compound, system, method, remark, relative energy (polar Pca2_1 film = 0) [meV per formula unit]
Ce-doped antipolar orthorhombic Pbca HfO2 with 6.25% of the cation sites occupied by Ce, "0% biaxial strain relative to the polar phase's (111) plane, lowest-energy orientation for this phase, one Hf30Ce2O64 SQS cell", GGA-PBEsol, not checked against measurements, -11.6
polar orthorhombic (Pca21) Hf0.5Zr0.5O2 with La on 6.25% of the cation sites and compensating vacancies on 1.56% of the O sites, "clamped to the polar phase's (001) plane at 0% biaxial strain, in its own lowest orientation, one quasi-random Hf15Zr15La2O63 cell", GGA-PBEsol, not checked against measurements, 0.0
antipolar orthorhombic (Pbca) ZrO2 with Ge on 6.25% of the cation sites, "clamped to the polar phase's (001) plane at -3% biaxial strain, in its own lowest orientation, one quasi-random Zr30Ge2O64 cell", LDA, not checked against measurements, -57.5
Y-doped tetragonal (P42/nmc) Hf0.5Zr0.5O2 with Y on 6.25% of cation sites and compensating vacancies on 1.56% of O sites, "0% biaxial strain relative to the polar phase's (111) plane, lowest-energy orientation for this phase, one Hf15Zr15Y2O63 SQS cell", HSE06 on r2SCAN+rVV10 geometries, the same calculation in r2SCAN+rVV10 missed its lab check, 24.3
"Ti-doped m-Hf0.5Zr0.5O2 (P21/c), 6.25 cat% Ti", "-3% biaxial strain relative to the polar phase's (001) plane, lowest-energy orientation for this phase, one Hf15Zr15Ti2O64 SQS cell", r²SCAN, not checked against measurements, -53.3
HfO2 (Pca2₁), "coherent with the (101) plane of the polar phase at +1% biaxial strain, in its own most stable orientation", GGA-PBEsol, not checked against measurements, -0.2
ZrO2:Sc (6.25 cat%) in the monoclinic P21/c phase with compensating V_O on 1.56% of sites, "+2% biaxial strain relative to the polar phase's (111) plane, lowest-energy orientation for this phase, one Zr30Sc2O63 SQS cell", r²SCAN, not checked against measurements, -9.6
Al-doped tetragonal (P42/nmc) HfO2 with Al on 6.25% of cation sites and compensating vacancies on 1.56% of O sites, "-2% biaxial strain relative to the polar phase's (001) plane, lowest-energy orientation for this phase, one Hf30Al2O63 SQS cell", r²SCAN, "the same calculation in r2SCAN+rVV10 missed its lab check; the tetragonal cell is distorted, and is tetragonal only on average", 16.3
polar orthorhombic (Pca21) ZrO2 with Gd on 6.25% of the cation sites and compensating vacancies on 1.56% of the O sites, "clamped to the polar phase's (111) plane at +2% biaxial strain, in its own lowest orientation, one quasi-random Zr30Gd2O63 cell", r2SCAN+rVV10, not checked against measurements, 0.0
non-polar orthorhombic (Pbcn) HfO2 with Si on 6.25% of the cation sites, "clamped to the polar phase's (111) plane at +2% biaxial strain, in its own lowest orientation, one quasi-random Hf30Si2O64 cell", r2SCAN+rVV10, not checked against measurements; the polar phase is strongly distorted, 14.0
Mg-doped tetragonal (P42/nmc) ZrO2 with Mg on 3.12% of cation sites and compensating vacancies on 1.56% of O sites, "-1% biaxial strain relative to the polar phase's (111) plane, lowest-energy orientation for this phase, one Zr31MgO63 SQS cell", r2SCAN+rVV10, this method missed its lab check, 11.2
tetragonal polymorph of ZrO2 (P42/nmc) with titanium replacing 6.25% of the host cations, "-1% biaxial strain relative to the polar phase's (111) plane, lowest-energy orientation for this phase, one Zr30Ti2O64 SQS cell", GGA-PBEsol, the same calculation in r2SCAN+rVV10 missed its lab check, 13.9
tetragonal (P42/nmc) Hf0.5Zr0.5O2 with Ca on 3.12% of the cation sites and compensating vacancies on 1.56% of the O sites, "clamped to the polar phase's (111) plane at -1% biaxial strain, in its own lowest orientation, one quasi-random Zr16Hf15CaO63 cell", LDA, "the same calculation in r2SCAN+rVV10 missed its lab check; the tetragonal cell is distorted, and is tetragonal only on average", 17.7
tetragonal (P42/nmc) ZrO2 with Al on 6.25% of the cation sites and compensating vacancies on 1.56% of the O sites, "clamped to the polar phase's (111) plane at -1% biaxial strain, in its own lowest orientation, one quasi-random Zr30Al2O63 cell", r²SCAN, the same calculation in r2SCAN+rVV10 missed its lab check; the polar phase is strongly distorted, -6.8
Y-doped polar orthorhombic ZrO2 (Pca2₁) with Y on 6.25% of cation sites and charge-compensating vacancies on 1.56% of O sites, "-2% biaxial strain relative to the polar phase's (111) plane, lowest-energy orientation for this phase, one Zr30Y2O63 SQS cell", GGA-PBEsol, not checked against measurements, -0.7
"vacancy-compensated Ba-doped HfO2 in the antipolar Pbca structure, 3.12% Ba on cation sites, 1.56% V_O on O sites", "+3% biaxial strain relative to the polar phase's (111) plane, lowest-energy orientation for this phase, one Hf31BaO63 SQS cell", HSE06 on r2SCAN+rVV10 geometries, not checked against measurements, 1.5